{"compound": "niobium aluminum carbide Nb3AlC2", "space_group": "P6_3/mmc", "method": "DFT (PBEsol)", "ΔEf [eV per atom]": -0.65}
{"compound": "niobium dioxide (NbO2)", "space_group": "I4_1/amd", "method": "SevenNet-l3i5 (machine-learned potential)", "ΔEf [eV per atom]": -2.40, "expt.": "NbO2 (I41/a): formation enthalpy -790 kJ/mol"}
{"compound": "BAl7N8", "space_group": "P3m1", "method": "LAK", "remark": "doubtful: it includes the strain energy of another functional's geometry", "ΔEf [eV per atom]": -1.44}
{"compound": "PbZrO3", "space_group": "I4/m", "method": "DFT (PBE)", "remark": "doubtful: it includes the strain energy of another functional's geometry", "ΔEf [eV per atom]": -2.45}
{"compound": "Ta-Cu compound TaCu", "space_group": "P4/mmm", "method": "DFT (PBE)", "ΔEf [eV per atom]": 0.13}
{"compound": "ordered Sn0.25Ge0.75O2", "space_group": "C2/m", "method": "r2SCAN meta-GGA", "remark": "doubtful: it includes the strain energy of another functional's geometry", "ΔEf [eV per atom]": -1.85}
{"compound": "Ga8Te3Se3S2", "space_group": "Pm", "method": "PBE+D3(BJ)", "ΔEf [eV per atom]": -0.47}
{"compound": "Rb2Ca2Cl5Br", "space_group": "Cmmm", "method": "r2SCAN meta-GGA", "remark": "doubtful: it includes the strain energy of another functional's geometry", "ΔEf [eV per atom]": -2.52}
{"compound": "ScGe2NbO8", "space_group": "I-4", "method": "MACE-MPA-0 (machine-learned potential)", "ΔEf [eV per atom]": -2.43}
{"compound": "strontium scandium tantalum oxide Sr2ScTaO6", "space_group": "Amm2", "method": "DFT (PBEsol)", "ΔEf [eV per atom]": -3.24}
{"compound": "cobalt hafnium zirconium silicide Co4HfZrSi4", "space_group": "C2/m", "method": "DFT (PBEsol)", "ΔEf [eV per atom]": -0.87}
{"compound": "Al2In5P2As5", "space_group": "R3m", "method": "DFT (PBEsol)", "ΔEf [eV per atom]": -0.25}
{"compound": "PbHfLaNaO6", "space_group": "F-43m", "method": "SevenNet-0 (machine-learned potential)", "ΔEf [eV per atom]": -2.32}
{"compound": "Al2In2P3As", "space_group": "R3m", "method": "WC", "remark": "doubtful: it includes the strain energy of another functional's geometry", "ΔEf [eV per atom]": -0.35}
{"compound": "ordered ReS0.25Te1.75", "space_group": "Cm", "method": "DFT-LDA", "remark": "doubtful: it includes the strain energy of another functional's geometry", "ΔEf [eV per atom]": -0.01}
{"compound": "tin silicide SnSi2", "space_group": "Imm2", "method": "SevenNet-l3i5 (machine-learned potential)", "ΔEf [eV per atom]": 0.16}
{"compound": "ordered Co2Ge0.5Si0.5", "space_group": "P-6m2", "method": "AM05", "remark": "doubtful: it includes the strain energy of another functional's geometry", "ΔEf [eV per atom]": -0.32}
{"compound": "lithium tantalum niobium oxide Li2TaNbO6", "space_group": "P4/m", "method": "DFT (PBE)", "remark": "doubtful: it includes the strain energy of another functional's geometry", "ΔEf [eV per atom]": -2.50}
{"compound": "W-Co compound WCo2", "space_group": "P-3m1", "method": "DFT (PBE)", "remark": "doubtful: it includes the strain energy of another functional's geometry", "ΔEf [eV per atom]": 0.30}
{"compound": "FeCuSe2O8", "space_group": "C2/m", "method": "PBE+U", "ΔEf [eV per atom]": -1.16}
{"compound": "ordered Ga0.5Al0.5N", "space_group": "Pm", "method": "PW91", "remark": "doubtful: it includes the strain energy of another functional's geometry", "ΔEf [eV per atom]": -0.78}
{"compound": "Sn2HfS3Se3", "space_group": "P3m1", "method": "DFT-LDA", "ΔEf [eV per atom]": -0.76}
{"compound": "hafnium oxide Hf8O13", "space_group": "R-3", "method": "DFT (PBE)", "ΔEf [eV per atom]": -3.12}
{"compound": "RbGe2AsBr2", "space_group": "P-6m2", "method": "DFT (PBEsol)", "ΔEf [eV per atom]": -0.60}